cubic NaYRuH6 [F-43m]; r²SCAN; single-axis rms displacement u_rms (Na, 0 K) 0.063 Å; single-axis rms displacement u_rms (Y, 0 K) 0.038 Å; single-axis rms displacement u_rms (Ru, 0 K) 0.034 Å; single-axis rms displacement u_rms (H, 0 K) 0.138 Å
double perovskite Sr2EuRuO6; r²SCAN; single-axis rms displacement u_rms (Sr, 0 K) 0.042 Å; single-axis rms displacement u_rms (Eu, 0 K) 0.030 Å; single-axis rms displacement u_rms (Ru, 0 K) 0.030 Å; single-axis rms displacement u_rms (O, 0 K) 0.060 Å